Computed values

- an N vacancy near the interface of SiO2 on Si3N4, 3.6 Å into the amorphous Si3N4 from interface 2, at a site bonded to 3 Si: TASK (remark: one site in one model; the same calculation in HSE06 missed its lab check) transition level above valence band of amorphous Si3N4 (0/-1) 2.67 eV